Zr2Rh3Pd3(112) slab (Pmmm) | the study of adsorption in HSE06+D4 (starting from r²SCAN's structures) | CO adsorption energy (HSE06+D4) -2.72 eV